Calculated properties

formula	symmetry	case	theory	remark	result
tetragonal LuPd2Si2	I4/mmm, no. 139	-	r²SCAN	-	density of states within about 0.4 eV of the Fermi level 0.449 states/eV per atom
MnCoSn4	-	film with its surfaces parallel to the (100) planes, ~10 Å thick, outermost Sn replaced by Al	r²SCAN	doubtful	work function 4.1 eV
MnNiGe	Pnma	(001) surface, 3.5 Å film	r²SCAN	-	surface energy 1.5 J/m²
orthorhombic SiGe	Imm2, no. 44	V(Si) (q = 0) (site 3 of 5), 32-atom supercell, Si-rich conditions	LAK	doubtful: it includes the strain energy of another functional's geometry	defect formation energy 3.4 eV
BiGaO3	Pcca	(001) surface, 9.9 Å film	GGA-PBEsol	-	ionization potential 4.6 eV
tetragonal Ti2Pt9Ge	P4/mmm, no. 123	V(Pt) (q = 0) (site 3 of 4), cell size N_atoms = 24	r²SCAN	-	mean outward shift of the defect site's first shell of neighbours -0.040 Å; largest shift of a host atom 0.077 Å
Mg4ZrNb3N8	R-3m	-	optPBE-vdW	-	density of states within about 0.4 eV of the Fermi level 0.289 states/eV per atom
tetragonal In3Ga3Al2P8	P-4, no. 81	P(Ga) (q = 0) (site 2 of 2), cell size N_atoms = 32	AM05	doubtful	net spin moment of the cell 0.182 μB; largest spin moment on one atom 0.030 μB
tetragonal LaRhAsF	P4/nmm, no. 129	(100) facet, d_slab = 12.0 Å	GGA-PBEsol	-	density of states within about 0.2 eV of the Fermi level 0.353 states/eV per atom
rhombohedral Mn3Fe5	R-3m, no. 166	Cu(Fe) (site 3 of 3), doped with 20% copper	BLYP	-	density of states within about 0.4 eV of the Fermi level 1.387 states/eV per atom; spin polarisation near the Fermi level 4.18 %; net spin moment of the cell 4.256 μB; largest spin moment on one atom 1.470 μB
monoclinic Pt2Pd2Sn	C2/m, no. 12	(001) facet, d_slab = 13.3 Å	HSE	-	computed band gap 0.0 eV
tetragonal Mg2CdZnO4	P-4m2, no. 115	-	LDA	-	computed widest gap near the Fermi level 1.342 eV; computed gap between filled and empty levels 1.342 eV
IrCo5	Cm	(010) surface, 5.1 Å film	GGA-PBEsol	-	work function 4.7 eV
cubic Ni3In	Pm-3m, no. 221	(311) facet, d_slab = 6.7 Å	LDA	-	density of states within about 0.2 eV of the Fermi level 1.508 states/eV per atom; spin polarisation near the Fermi level -22.04 %; largest spin moment on one atom 0.224 μB
rhombohedral CoIrF6	R-3, no. 148	Fe(Co), substitution level 1/4	r²SCAN	-	density of states within about 0.4 eV of the Fermi level 0.422 states/eV per atom; spin polarisation near the Fermi level -74.11 %; net spin moment of the cell 17 μB; largest spin moment on one atom 4.074 μB
trigonal Ba3CaIr2O9	P-3m1, no. 164	V(O) (q = 0) (next to 1 Ir), cell size N_atoms = 30	HSE	-	spin polarisation near the Fermi level -97.94 %; net spin moment of the cell 8 μB; largest spin moment on one atom 1.222 μB
hexagonal YPt2Ni3	P6/mmm, no. 191	-	r²SCAN	doubtful	spin polarisation near the Fermi level -41.69 %; largest spin moment on one atom 0.635 μB
orthorhombic Sr3MgIn	Cmcm, no. 63	(001) facet, d_slab = 8.7 Å	GGA-PBEsol	doubtful	density of states within about 0.2 eV of the Fermi level 0.845 states/eV per atom
Hf2Au3	-	(110) film, about 7 Å thick, with Ag for the outermost Au	r²SCAN	doubtful	density of states within about 0.2 eV of the Fermi level 0.868 states/eV per atom
rhombohedral W4Ni9	R-3m, no. 166	-	GAM	-	density of states within about 0.4 eV of the Fermi level 1.190 states/eV per atom
ThSi2-type yttrium disilicide	-	Ag(Si), doped with 5% silver	GGA-PBEsol	-	density of states within about 0.4 eV of the Fermi level 0.404 states/eV per atom
triclinic Pb3CdSn2Se6	P1, no. 1	Bi(Pb) (site 1 of 3), substitution level 1/6	SOGGA11	doubtful: it includes the strain energy of another functional's geometry	substitution energy 0.8 eV
monoclinic K4LiCuAsSb	Cm, no. 8	-	PET-OMat-S (machine-learned potential)	-	volume 32 Å³ per atom
tetragonal TbIrSi3	I4mm, no. 107	-	GGA-PBEsol	-	net moment 1.2 μB per atom